Ga2O3 with an amorphous structure, O atom (bonded to 3 Ga; 2.77 Å from the defect) at an O vacancy with one H 2.1 Å away (charge -1; as H on metal; the missing O was bonded to 3 Ga; the metals nearest to the vacant site are Ga at 1.4 Å, Ga at 1.6 Å, Ga at 2.2 Å, Ga at 3.2 Å and Ga at 3.6 Å) / DFT-r2SCAN (remark: not checked against measurements; a learned potential made the glass; metals trap two of the electrons; without the cell's charged background, about 0.2 eV higher per unit of positive charge; with the core hole its sign may differ) / initial-state contribution to the O 1s binding energy shift from the average over O atoms in the defect-free film -0.40 eV / initial-state O 1s core-level binding energy shift relative to the same atom in the defect-free structure -0.02 eV